Computed values

r²SCAN+rVV10 with HSE06 band edges predicts that Br on As's site in Al4Sb3As (space group P-43m) (an ordered alloy) (remark: spin-orbit coupling matters here, and is left out) has a double donor level (2+/1+) above E_v of 1.08 eV and a double donor level (2+/1+) below E_c of 0.35 eV.
r²SCAN gives C migration by the vacancy mechanism in theta-TaN (space group P-6m2) (path: the lowest for long-range travel within one plane, on N's site, paired with a vacancy of N) (remark: a rival form or path lies close; not checked against measurements) a lowest principal component of the activation elastic dipole tensor, transition state minus the orientation average of the ground state (positive if the crystal expands) of -6.4 eV, an intermediate principal component of the activation elastic dipole, saddle point minus orientation-averaged ground state (positive if it expands the crystal) of 4.2 eV and a max. principal value of the migration dipole tensor, transition state minus orientational average of the ground state (> 0 for expansion) of 16.1 eV.
HSE predicts that Ga on Al's site next to Hf on Al's site in θ-Al2O3 (space group C2/m) (charge 0, spin 1/2, on the Al site with 4 O at a mean 1.77 Å and the Al site with 6 O at a mean 1.93 Å, about C1 symmetry, nucleus: Ga with 4 O at 1.86 to 1.87 Å, part of the defect, 2.93 Å from the atom with the most spin) (remark: this charge is never the stable one; the isotropic part lacks core polarization) has a gallium-69 hyperfine parameter along the principal axis of weakest coupling of 558 MHz, an intermediate-magnitude principal value of the ⁶⁹Ga hyperfine tensor of 562 MHz and a ⁶⁹Ga principal hyperfine coupling constant (largest in magnitude) of 645 MHz.
HISS gives N on As's site next to interstitial H in zinc-blende GaAs (space group F-43m) (net spin 1 μB at charge 0 and 0 μB at charge -1, in a metastable form at charge 0) (remark: one vibration describes it poorly; the carrier changes its orbital on the way; from an extrapolated curve; such barriers missed their lab check, and real ones can be far lower) an E_b (Marcus), electron capture, q = 0 of 0.01 eV, a classical hole capture barrier at charge -1 from the configuration coordinate diagram of 0.00 eV and an E_b (Marcus), hole capture, q = -1 of 0.00 eV.